- Ba₂OsC₂ (I4/mmm): r²SCAN ΔHf 0.56 eV per atom
- La2Sc3Ni5 (Pmmn): r²SCAN volume 18.9 Å3/atom
- Fe7O8 (P-1): r²SCAN+U volume 10.6 Å3/atom
- CoPdGe (P6̄2m): r²SCAN largest atomic magnetic moment 1.52 μ_B, volume magnetization μ0M 0.00 T, absolute spin polarisation at the Fermi level 0.00 %, magnetic energy difference ΔE = E_other − EFM (lowest-energy other order) -25 meV per magnetic atom
- Co₂NbSi (Cmc2₁): r²SCAN ΔHf -0.47 eV per atom
- AgNbO3 (I41): r²SCAN mass per unit volume 5.29 g/cm^3, formation energy with respect to competing phases 143 meV atom⁻¹, energy of cohesion 5.52 eV per atom; vs measured: AgNbO3 (perovskite type): density = 6.782 g/cm³ (X-ray cell volume)
- Nb₂Ni₃P₄ (Pnma): r²SCAN+rVV10 ΔHf -0.72 eV per atom
- InMoO₄(O₂) (P2₁/m): r²SCAN+rVV10 mass per unit volume 3.93 g/cm^3, formation energy with respect to competing phases 143 meV atom⁻¹, energy of cohesion 4.73 eV per atom
- HfTa₂W₄ (P1): r²SCAN ΔHf -0.08 eV per atom
- GaCrMoTe₄ (P3m1): r²SCAN+rVV10 mass per unit volume 6.67 g/cm^3, formation energy with respect to competing phases 65 meV atom⁻¹, density of states at the Fermi energy 0.21 per eV per atom
- YCoZn₄ (R3m): r²SCAN bulk modulus B0 93 GPa
- Cu₂ScAlCr₈S₁₆ (P4̄m2): r²SCAN modulus of rigidity (G) 40 GPa, elastic modulus (E) 105 GPa
- TiNbCrMnNi (Pm): r²SCAN largest atomic magnetic moment 2.81 μ_B, volume magnetization μ0M 0.02 T, absolute spin polarisation at the Fermi level 6 %
- SrInAlO₄ (I4mm): r²SCAN mass per unit volume 5.91 g/cm^3, formation energy with respect to competing phases 222 meV atom⁻¹, energy of cohesion 5.30 eV per atom
- Zr₈TaN₉ (I4/mmm): r²SCAN ΔHf -1.83 eV per atom
- Ta₂NbO₈ (C2): r²SCAN bulk modulus B0 193 GPa
- Li3Mo4O5N3 (C2/m): r²SCANh total magnetic moment per atom 0.00 μB per atom
- iron(II) orthosilicate (C2/m): r²SCAN (remark: the magnetic order is undecided) total magnetic moment per atom 0.00 μB per atom
- Sr₃GaO₂ (Pnma): r²SCAN total magnetic moment per atom 0.00 μB per atom
- Ba₂O (Ibam): the learned potential PET-MAD, at its own relaxed structure and not DFT's volume after relaxation with a machine learning potential 46.27 Å3/atom, MLIP formation energy (MLIP-relaxed structures) -1.880 eV per atom, energy relative to competing phases from a machine-learning potential at its own optimized geometries -19 meV atom⁻¹
- magnesium metagermanate (P6₃/mmc): r²SCAN modulus of rigidity (G) 73 GPa, elastic modulus (E) 191 GPa
- FeAlRh₂O₆ (R3): r²SCAN+U fraction of the spin-twist energy cost canceled by competing exchange interactions 0.00 %
- Cu₂MoO₅ (I4₁/a): r²SCAN modulus of rigidity (G) 36 GPa, elastic modulus (E) 96 GPa
- Hf₅TiN₅(010) (C2/m): r²SCAN E_surf 1.63 J m-2